Formula & Space group & Functional & Result \\
\hline
AlLi₂Mn₃O₈ & #12 & r2SCAN+U & effective electron mass at 24° to the ab-plane normal 1.7 m_0; electron effective mass along the b axis 1.9 m_0; electron effective mass along an axis tilted 4 degrees from [101̄] 3.7 m_0 \\
Rh₂Sn₄Zn & #166 & DFT (r2SCAN) & theoretical band gap including spin-orbit coupling 0.00 eV \\
O₂Ta₁₁ & #1 & DFT (r2SCAN) & ρ × λ (worst axis) 42.3 ×10⁻¹⁶ Ω m² \\
La₃O₁₄Ti₄Y & #166 & DFT (r2SCAN) & shortest Ti–O bond length 1.98 Å; shortest Y–O bond length 2.13 Å; shortest La–O bond length 2.28 Å \\
Hf₄InS₈ & #166 & r2SCAN+rVV10 & reflectivity at 450 nm 34 %; reflectivity at 550 nm 25 %; reflectivity at 633 nm 23 %; reflectivity at 650 nm 23 % \\
K2Na2US4 & C2/m & r2SCAN+rVV10 & E_above_hull 56 meV/atom; cohesive energy of the solid 4.03 eV per atom; crystal density 3.16 g/cm^3; formation energy with SOC -1.537 eV per atom \\
HfO₇Si₂Tl₂ & #11 & r2SCAN shifted to the HSE06 gap & n∞ 1.97; optical permittivity ε_opt 3.88; n(589 nm) 2.02; zero-frequency electronic birefringence Δn(0) 0.081; birefringence value (Δn) at λ = 589 nm 0.090; Abbe no. 30 \\
Pt₂Rh₃Y₈ & #65 & DFT (r2SCAN) & Y 4d projected DOS at the Fermi level (states/eV per Y atom) 0.93; Rh 4d projected DOS at the Fermi level (states/eV per Rh atom) 0.27; Pt 5d projected DOS at the Fermi level (states/eV per Pt atom) 0.065 \\
ordered Ba₀.₅Sr₀.₅Au₂ & #191 & DFT (r2SCAN) & ħω_p (intraband, unscreened) 4.49 eV; lowest principal unscreened plasma frequency 3.21 eV; lowest plasmon frequency 7.47 eV; negative of the ratio of the real to the imaginary part of the permittivity at 633 nm 0.06; solar absorptance αs (opaque) 50 %; visible light transmittance of a 10 nm film 39 % \\
OP₂Sr₄ & #64 & r2SCAN+rVV10 & V/N 26.1 A^3/atom \\
Ca₃Mg₂Zn & #63 & DFT (r2SCAN) & N(EF) 0.72 per eV per atom \\
CmSi₃N₅ & #19 & DFT (r2SCAN) & number of electrons in occupied 6d states per curium atom 1.3; occupied Cm 6d band center relative to the VBM -2.40 eV; number of electrons in occupied 5f states per curium atom 7.1; occupied Cm 5f band center relative to the VBM -1.80 eV; silicon 3p occupation number per atom 1.1; Si 3p-band center vs. VBM (occupied states) -4.94 eV \\